| compound | space group | system | theory | nearest-neighbor C-Si distance (charge state +1) [Å] | nearest-neighbor C-Si distance (charge state 0) [Å] | nearest-neighbor C-Si distance (charge state -1) [Å] |
|---|---|---|---|---|---|---|
| zinc-blende GeSi | F4̄3m, cubic | C interstitial (Cᵢ) | r2SCAN | 1.82 | 1.77 | 1.77 |